Calculated properties

Within r2SCAN meta-GGA, CaGa2O4 in Fd-3m is found to have a crystallographic density Dx of 4.890 g/cm³, a mean NN distance of 2.049 Å, a lattice parameter a of 8.713 Å and a mean bond length at the Ca site for 4-fold coordination of 2.168 Å.